{"formula": "YbYI5", "sg": "No. 12", "xc": "r²SCAN+rVV10", "formation enthalpy [eV atom⁻¹]": -1.67}
{"formula": "BaFe2O3(OH)2·9H2O", "sg": "No. 2", "xc": "r²SCAN+U+rVV10", "bulk modulus [GPa]": 28}
{"formula": "Bi2CrSbS6", "sg": "P21/m", "xc": "r2SCAN meta-GGA", "crystallographic density Dx [g/cm^3]": 5.38, "decomposition energy ΔEd (compound minus competing phases) [meV/atom]": 25, "cohesive energy (E_coh) [eV atom⁻¹]": 3.37}
{"formula": "Ti2Fe3IrSi2", "sg": "Pn-3m", "xc": "r2SCAN meta-GGA", "crystallographic density Dx [g/cm^3]": 8.70, "decomposition energy ΔEd (compound minus competing phases) [meV/atom]": 99, "cohesive energy (E_coh) [eV atom⁻¹]": 5.54, "electronic density of states at the Fermi level N(EF) [per eV per atom]": 0.33}
{"formula": "Cu3MnGa2Rh2O9", "sg": "No. 187", "xc": "r²SCAN+U", "modulus of elasticity in shear [GPa]": 48, "tensile modulus [GPa]": 133}
{"formula": "Cu5GaO3S", "sg": "P-3m1", "xc": "r²SCAN+rVV10", "formation enthalpy [eV atom⁻¹]": -0.73}
{"formula": "Ba3RuP3", "sg": "No. 1", "xc": "r2SCAN meta-GGA", "crystallographic density Dx [g/cm^3]": 5.12, "decomposition energy ΔEd (compound minus competing phases) [meV/atom]": 127, "cohesive energy (E_coh) [eV atom⁻¹]": 4.30, "electronic density of states at the Fermi level N(EF) [per eV per atom]": 0.11}
{"formula": "Gd3O4", "sg": "No. 31", "xc": "r2SCAN meta-GGA", "average volume per atom [A^3/atom]": 16.8}
{"formula": "AuF4", "sg": "No. 43", "xc": "r²SCAN+rVV10", "magnetic moment [μB/atom]": 0.00}
{"formula": "Ti2Al2C3O", "sg": "P-3m1", "case": "(0001) surface", "xc": "r2SCAN meta-GGA", "E_surf [J m-2]": 1.61}
{"formula": "Li2RuTaO6(010) surface", "sg": "No. 7", "xc": "r2SCAN meta-GGA", "E_surf [J m-2]": 1.34}
{"formula": "FeCN3H6S2", "sg": "No. 15", "xc": "HSE06+D3", "theoretical direct band gap [eV]": 3.02, "crystallographic density Dx [g/cm^3]": 1.89, "decomposition energy ΔEd (compound minus competing phases) [meV/atom]": 6}